Computed values

crystal  symmetry  system  functional  remark  substitution energy [eV]
TiPtTe4  P-3m1  Sb substituting for Te (next to 3 Ti), 1 in 16  SevenNet-l3i5 (machine-learned potential)  doubtful: it includes the strain energy of another functional's geometry  1.09